Q: What does B3LYP-D4/C-PCM give for the second transition state in the aqueous cleavage of the Si-Si bond of SiH2(OH)-SiH2OH (a cluster model of silicon) by OH⁻ (3 further explicit waters, etchant at 1 mol/L, associative path; at this point: Si-Si breaks)?
A: The silicon–silicon separation along the bond to the leaving group is 2.886 Å and the unsigned wavenumber of the imaginary mode is 133 cm⁻¹.

Task: estimate the optB86b-vdW result for an AbbA BaC-stacked antiparallel heterobilayer of HfSe2 on GaSe (stacking written from the bottom layer up, anion sites capitalized, lattice mismatch fully accommodated by strain) (remark: not checked against measurements).
Answer: theoretical electronic band gap 0.56 eV

Task: estimate the transition-state theory on rev-vdW-DF2//r²SCAN+rVV10 (no better than guessing on published processes) result for the initial uptake of trimethylgallium after the inhibitor aniline (100 Pa; a layer with a one-molecule gap in each cell wherever it stays) on clean Mo(110) vs. amorphous SiO2 with 4.1 OH/nm² (at 10 Pa precursor) (remark: this method missed its lab check on sticking probabilities; first steps on ideal surfaces, not a film's selectivity; one patch of a glass that a learned potential made; the limits are for a further step that takes 1 s or no time; the slab has a lower form; this approach missed its lab check on selectivity; uptake on Mo(110) may be too high).
Answer: lower bound on log10 of the ratio of uptake rates, Mo(110) to SiO2, at 350 °C 1.2 and maximum log10 ratio of uptake rates, Mo(110) over SiO2, at 350 °C (upper bound) 2.6

Task: estimate the harmonic transition-state theory on rev-vdW-DF2 result for the reaction Ni(acac)2* → Ni(acac)* + acac* on Al/Ni-terminated NiAl(110) precovered with 12.2 Al per nm² (1.64 nm² cell, acac: acetylacetonate) (remark: this method missed its lab check on clean surfaces' barriers; the barrier may be far too high, as the path may not begin at the reactant's lowest pose; the saddle has no imaginary mode on a rigid slab; the saddle is mainly another motion than the bond's breaking; may be too fast, as any rise to the separated fragments isn't counted).
Answer: log10 of the reactive uptake coefficient per gas-surface collision at T = 300 °C 0.0